Simulation summary

Formula & Symmetry & Case & Functional & Result \\
\hline
BaCa₃Pd & - & (10-10) film, ~14 Å thick, indexed on the ordered crystal's axes, outermost Ba replaced by Eu & PBEsol & average nearest-neighbor distance 3.034 angstrom; z_max − z_min of the atomic positions 11.07 angstrom; first-neighbor distance from a substitutional site to the film's host atoms 3.780 angstrom \\
CaLaO₄(010) surface & Cm & 8.0 Å slab & PBEsol & average nearest-neighbor distance 1.943 angstrom; separation of the film's two opposite outermost atomic planes 6.044 angstrom; shortest interatomic distance 1.350 angstrom \\
Ba3Au4Cu2 & C2/m & (010) surface, 4.6 Å film & r2SCAN & average nearest-neighbor distance 2.760 angstrom; separation of the film's two opposite outermost atomic planes 2.382 angstrom; shortest interatomic distance 2.497 angstrom \\
Ni₂AgSn₄(0001) surface & R3̄m & 8.8 Å slab & r2SCAN & average nearest-neighbor distance 2.628 angstrom; separation of the film's two opposite outermost atomic planes 7.079 angstrom; shortest interatomic distance 2.605 angstrom \\
LiInF₃(110) surface & P1̄ & 8.8 Å slab & PBEsol & average nearest-neighbor distance 1.967 angstrom; separation of the film's two opposite outermost atomic planes 6.687 angstrom; shortest interatomic distance 1.831 angstrom \\
Ti₃Se₂ & I4/mmm & sheet, N = 2 layers & r2SCAN+D3(BJ) & average nearest-neighbor distance 2.593 angstrom; z_max − z_min of the atomic positions 13.44 angstrom; average spacing between adjacent layers 8.149 angstrom \\
BaSrPtSi(112̄0) surface & R3m & 10.7 Å slab & r2SCAN & average nearest-neighbor distance 2.772 angstrom; separation of the film's two opposite outermost atomic planes 9.329 angstrom; shortest interatomic distance 2.363 angstrom \\
ZrPbO4 & I41md & (110) surface, 9.8 Å film & HSE06 & average nearest-neighbor distance 2.045 angstrom; separation of the film's two opposite outermost atomic planes 9.432 angstrom; shortest interatomic distance 1.976 angstrom \\
PdF₃(101̄0) surface & P321 & 6.3 Å slab & r2SCAN & average nearest-neighbor distance 1.920 angstrom; separation of the film's two opposite outermost atomic planes 4.220 angstrom; shortest interatomic distance 1.851 angstrom \\
Fe₄Zn₃ & - & (001) film, approx. thickness: 10 Å, orientation: {100} (parent cubic basis), substitution: Hg for outermost Zn & PBEsol & average nearest-neighbor distance 2.514 angstrom; z_max − z_min of the atomic positions 9.162 angstrom; first-neighbor distance from a substitutional site to the film's host atoms 2.784 angstrom \\
Co₄Ni(100) surface & C2/m & 10.6 Å slab & PBEsol & average nearest-neighbor distance 2.392 angstrom; separation of the film's two opposite outermost atomic planes 9.682 angstrom; shortest interatomic distance 2.357 angstrom \\
MoFeRhNi(100) surface & I4̄m2 & 3.6 Å slab & PBEsol & average nearest-neighbor distance 2.425 angstrom; separation of the film's two opposite outermost atomic planes 2.040 angstrom; shortest interatomic distance 2.383 angstrom \\